* dangling bond of C3≡Si• type near the Al<sub>2</sub>O<sub>3</sub>/4H-SiC(0001) interface, 0.9 Å into the 4H-SiC from interface 1, the Si face, (0001), of 4H-SiC against Al2O3, total charge +1, reaction: among the atoms of Si-H + H in a bond of the channel, a step that breaks C-H, Si-H and Al-O and forms O-H: HSE06 (remark: one path at one site in one model; a more direct path may be much lower; an end point may not be fully relaxed; more than one step, with one saddle converged; not checked against measurements) energy of the transition state relative to the neutral dangling bond alone, H2 in the gas and a hole at the valence edge of 4H-SiC -1.06 eV
* a C dangling bond (backed by three Si) near the interface of SiO2 on the polar faces of 4H-SiC, 0.8 Å into the 4H-SiC from interface 2, the C face, (000-1), of 4H-SiC against SiO2, total charge +1, reaction: among the atoms of C-H + H in a bond of the channel, a step that breaks C-H and Si-H and forms C-H and C-Si: HISS (remark: one path at one site in one model; a more direct path may be much lower; the same calculation in HSE06 missed its lab check) energy of the transition state relative to the neutral dangling bond alone, H2 in the gas and a hole at the valence edge of 4H-SiC -1.12 eV